formula & space group & case & method & remark & substitution energy E_sub [eV] \\
\hline
CdZnSSe & R3m, no. 160 & zinc-site silver (Ag_{Zn}), 1 out of 7 & DFT (PBE) & - & 1.68 \\
MgCdS2 & P4/mmm, no. 123 & sulfur-site iodine (I_{S}) (next to 2 Cd and 4 Mg), 1 out of 16 & DFT (PBEsol) & - & 1.29 \\
Sn2Si5Ge7 & Cm, no. 8 & silicon-site gallium (Ga_{Si}) (site 3 of 5), 1 out of 15 & DFT (PBEsol) & doubtful & -0.30 \\
ZrO2 & P42/nmc, no. 137 & oxygen-site hydrogen (H_{O}), 1 out of 16 & DFT (PBEsol) & - & 5.55 \\
WMoS3Te & P3m1, no. 156 & sulfur-site nitrogen (N_{S}) (site 3 of 3), 1 out of 12 & DFT-LDA & doubtful: it includes the strain energy of another functional's geometry & 1.35 \\
Ge5SiN8 & Pm, no. 6 & germanium-site aluminum (Al_{Ge}) (site 1 of 5), 1 out of 10 & DFT-LDA & doubtful: it includes the strain energy of another functional's geometry & -1.58 \\
Al4Hf2C5 & C2/m, no. 12 & hafnium-site tantalum (Ta_{Hf}), 1 out of 6 & SevenNet-0 (machine-learned potential) & - & 0.59 \\
In3GaAl2N6 & P3m1 & Sc substituting for In (site 3 of 3), 1 in 9 & DFT-LDA & doubtful: it includes the strain energy of another functional's geometry & -3.77 \\
Ga3Al3As3SbP2 & P31m, no. 157 & gallium-site silicon (Si_{Ga}), 1 out of 9 & DFT (PBEsol) & doubtful: the cell isn't fully relaxed & 1.22 \\
CoNi2S4 & I41/amd & Fe substituting for Co, 1 in 4 & LAK & doubtful: it includes the strain energy of another functional's geometry & 0.55 \\
WSeTe & P3m1, no. 156 & tungsten-site niobium (Nb_{W}) (site 1 of 4), 1 out of 12 & DFT-LDA & doubtful: it includes the strain energy of another functional's geometry & -1.16 \\
InGaP2 & P3m1, no. 156 & indium-site lead (Pb_{In}) (site 3 of 3), 1 out of 9 & DFT (PBE) & - & 1.46 \\
Mo2SeTe3 & P3m1, no. 156 & selenium-site bismuth (Bi_{Se}), 1 out of 4 & r2SCAN+D3(BJ)-ATM & - & 1.95 \\
Ti3HfCN3 & R3m & Bi substituting for Hf, 1 in 4 & r2SCAN+SOC & doubtful: it includes the strain energy of another functional's geometry & 8.92 \\
IrPdGe & P4/nmm, no. 129 & palladium-site indium (In_{Pd}), 1 out of 8 & DFT (PBE) & - & -0.36 \\
C15 ZrV2 & - & vanadium-site ruthenium (Ru_{V}), 1 out of 16 & DFT-LDA & doubtful: it includes the strain energy of another functional's geometry & -1.93 \\